Simulation summary

[ωB97X-D3(BJ)] gaseous AlBr3⁺, doublet, cation of: aluminium tribromide: shortest Al-Br distance (center to ligand) = 2.154 Å, longest Al-Br distance (center to ligand) = 2.270 Å, smallest Br-Al-Br angle = 81 degrees, largest Br-Al-Br angle = 139 degrees